crystal; system; theory; remark; initial-state O 1s core-level shift (CLS) from the mean O binding energy in the defect-free film [eV]; O 1s binding energy shift in the initial-state approximation, relative to the same atom without the defect [eV]
low-density amorphous structure of InGaZnO4 at 5.53 grams per cubic centimetre; "O atom (bonded to 1 In and 2 Zn; 3.33 Å from the defect) at interstitial H (charge -1; as H on metal; nearest metals Ga at 1.7 Å, Zn at 1.8 Å, Zn at 2.1 Å, Zn at 3.3 Å and Ga at 3.7 Å)"; DFT (r2SCAN); "not checked against measurements; a learned potential made the glass; usually not the lowest form at this charge; includes a lasting rearrangement of the glass; without the cell's charged background, about 0.2 eV higher per unit of positive charge; with the core hole its sign may differ"; -0.40; -0.01